InCu2BiSb2 in R3m | PET-OMat-S (machine-learned potential) | lowest zone-center optical phonon frequency (negative if imaginary): 34.42 cm^-1
Ba₂Co₃O₈Zr₂ in I4/mmm | PET-OMat-S (machine-learned potential) | lowest zone-center optical phonon frequency (negative if imaginary): -225.3 cm^-1